{"compound": "clean (110) surface of tungsten", "system": "surface W atom (bonded to 10 W, and to Br of the adsorbate; level with the adsorbate-free surface's top heavy atom; one of 4 alike) beside reacted TiBr4 (split into Br2Ti (on W) and 2 × Br (on W)), coverage 0.88 per nm²", "method": "RPBE ΔSCF on r2SCAN+rVV10 geometries", "remark": "its lab check passed, but had no case like this; other products may be lower", "binding energy of the W 4f7/2 photoemission line (zero at the Fermi level, calibrated using one measured line) [eV]": 31.20, "W 4f7/2 core-level shift with respect to the substrate line [eV]": -0.19}